First-principles data

| Crystal | Symmetry | Theory | Result |
|---|---|---|---|
| WMoRhPt | Pmmm, orthorhombic | r²SCAN | Im ε_inter at ħω = 0.5 eV 44; Im ε_inter at ħω = 0.75 eV 38; Im ε_inter at ħω = 1 eV 35; Im ε_inter at ħω = 1.25 eV 40; Im ε_inter at ħω = 1.5 eV 45; Im ε_inter at ħω = 2 eV 36 |
| Pt4GaSi3 | Pm | r²SCAN | Im ε_inter at ħω = 3 eV 19; Im ε_inter at ħω = 5 eV 11 |
| ScZr2Al | Cmcm | r²SCAN | Im ε_inter at ħω = 3 eV 16; Im ε_inter at ħω = 5 eV 6.4 |
| CaPdZn4 | F-43m, cubic | r²SCAN | Im ε_inter at ħω = 0.5 eV 0.00; Im ε_inter at ħω = 0.75 eV 0.01; Im ε_inter at ħω = 1 eV 8.2; Im ε_inter at ħω = 1.25 eV 58; Im ε_inter at ħω = 1.5 eV 62; Im ε_inter at ħω = 2 eV 37 |